Calculations on B on Al's site next to a vacancy of N in wurtzite AlN (P63mc) (charge 0, Cs symmetry) with DFT-r2SCAN yield an interatomic distance d_B–N from the defect B, averaged over 3 adjacent N atoms of 1.628 Å and a total magnetic moment (spin contribution) of 1 Bohr magnetons.

With DFT-r2SCAN, we obtain for B_Ga–S_N in GaN (charge +1, Cs symmetry) an interatomic distance d_B–N from the defect B, averaged over 3 adjacent N atoms of 1.593 Å and a total magnetic moment (spin contribution) of 0 Bohr magnetons.